Simulation summary

* Si, iron–boron complex (Fe_i–B_Si), charge +1, spin 2, about Cs symmetry, nucleus: Si with 4 Si at 2.37 to 2.45 Å and 1 Fe at 2.49 Å, 2.49 Å from the atom with the most spin: r²SCAN on HSE06 geometries (remark: the isotropic part lacks core polarization) isotropic ²⁹Si hyperfine coupling a -8.91 MHz, axial ²⁹Si hyperfine coupling b (A∥ = a + 2b) -1.29 MHz